Q: What does LAK on r²SCAN geometries give for an O atom (bonded to 1 In, 1 Ga and 1 Zn; 3.56 Å from the defect) at an O vacancy (charge +2; the missing O was bonded to 1 In and 3 Zn; nearest metals In at 2.2 Å, Zn at 2.3 Å, Zn at 2.4 Å, Zn at 2.5 Å and Ga at 3.6 Å) in underdense amorphous InGaZnO$_4$ of density 5.24 g/cm³ (remark: such values missed their lab check; a learned potential made the glass; includes a lasting rearrangement of the glass)?
A: The quadrupole coupling C_Q of ¹⁷O is 4.32 MHz.